- bilayer of α-In2Se3-type Al2Te3 (fourfold side up) on α-In2Se3-type Al2Te3 (fourfold side down) in AbBcA AbCcA stacking, sites lettered from the bottom, anions in capitals: rev-vdW-DF2 (remark: not checked against measurements; sensitive to the choice of valence shells) E_rel (reference: AbBcA BcAaB stacking) 105.34 meV per unit cell, spacing of the atomic planes bounding the van der Waals gap 4.159 Å